Compound	Space group	System	Functional	Remark	Result
Pd5Mn3	Cmmm	at 600 K	r²SCAN	metallic, and in good metals electrons carry most of the heat; by PBEsol, their part is 81 W/(m K) at 300 K; the lattice part leaves out scattering by electrons, so may be too high	lattice thermal conductivity (kL) 2.6 W/m·K; monoisotopic lattice thermal conductivity 2.7 W/m·K; lattice thermal conductivity at a grain size of 100 nm 2.3 W/m·K; phonon thermal diffusivity 0.96 mm²/s; CV/V 2.76 MJ/(m³ K); heat-capacity-weighted phonon–phonon linewidth in per cent of frequency 3.4
In2TeSe2	C2/m	at 300 K	r2SCAN+rVV10	-	lattice thermal conductivity (kL) 1.3 W/m·K; monoisotopic lattice thermal conductivity 1.3 W/m·K; lattice thermal conductivity at a grain size of 100 nm 1.1 W/m·K; phonon thermal diffusivity 0.93 mm²/s; CV/V 1.37 MJ/(m³ K); heat-capacity-weighted phonon–phonon linewidth in per cent of frequency 4.3
Mo2Sr3N6	Imm2	at 300 K	r²SCAN	-	lattice thermal conductivity (kL) 6.2 W/m·K; monoisotopic lattice thermal conductivity 6.2 W/m·K; lattice thermal conductivity at a grain size of 100 nm 4.3 W/m·K; phonon thermal diffusivity 3.1 mm²/s; CV/V 2.02 MJ/(m³ K); heat-capacity-weighted phonon–phonon linewidth in per cent of frequency 2.0
Ba2CaP2	P21/c	at 300 K	r2SCAN+rVV10	-	κph ∥ a 0.93 W/m·K; b-axis lattice thermal conductivity 1.1 W/m·K; lattice thermal conductivity along the c axis 1.1 W/m·K
W3MoSe4S4	P3m1	at 600 K	r2SCAN+rVV10	-	lattice thermal conductivity (kL) 31 W/m·K; monoisotopic lattice thermal conductivity 33 W/m·K; lattice thermal conductivity at a grain size of 100 nm 15 W/m·K; phonon thermal diffusivity 15 mm²/s; CV/V 2.07 MJ/(m³ K); heat-capacity-weighted phonon–phonon linewidth in per cent of frequency 0.46
Al2Ga2GeO8	C2/m	at 600 K	r²SCAN	-	lattice thermal conductivity (kL) 9.8 W/m·K; monoisotopic lattice thermal conductivity 9.8 W/m·K; lattice thermal conductivity at a grain size of 100 nm 6.9 W/m·K; phonon thermal diffusivity 2.7 mm²/s; CV/V 3.62 MJ/(m³ K); heat-capacity-weighted phonon–phonon linewidth in per cent of frequency 2.3
alpha-Ni2P2O7	P21/c	at 300 K	r2SCAN+U	-	lattice thermal conductivity (kL) 5.3 W/m·K; monoisotopic lattice thermal conductivity 5.3 W/m·K; lattice thermal conductivity at a grain size of 100 nm 3.5 W/m·K; phonon thermal diffusivity 2.1 mm²/s; CV/V 2.51 MJ/(m³ K); heat-capacity-weighted phonon–phonon linewidth in per cent of frequency 1.6
ScSbSe3	P21/m	at 600 K	r2SCAN+rVV10	-	lattice thermal conductivity (kL) 2.0 W/m·K; monoisotopic lattice thermal conductivity 2.0 W/m·K; lattice thermal conductivity at a grain size of 100 nm 1.4 W/m·K; phonon thermal diffusivity 1.3 mm²/s; CV/V 1.56 MJ/(m³ K); heat-capacity-weighted phonon–phonon linewidth in per cent of frequency 3.4